Computed values

rhombohedral NiAl (nickel monoaluminide) (R-3m), (10-10) slab, 5.5 Å thick | PBE | mean distance to the nearest neighbour: 2.418 Å | distance between the film's outermost nuclei: 4.759 Å | shortest distance between two atoms: 2.362 Å
Hf3Se5S, free-standing 2D crystal | PBEsol | mean distance to the nearest neighbour: 2.619 Å | height between the outermost atoms: 3.413 Å | lattice constant a: 6.224 Å | mean distance from S to its 3 nearest neighbours: 2.543 Å | mean distance from Se to its 3 nearest neighbours: 2.679 Å
wurtzite indium(III) nitride(11-20), 5.4 Å thick | PBE | mean distance to the nearest neighbour: 2.114 Å | distance between the film's outermost nuclei: 3.674 Å | shortest distance between two atoms: 2.086 Å
L11 PtCo (R-3m), (11-20) surface, 8.1 Å film | PBE | mean distance to the nearest neighbour: 2.540 Å | distance between the film's outermost nuclei: 6.724 Å | shortest distance between two atoms: 2.449 Å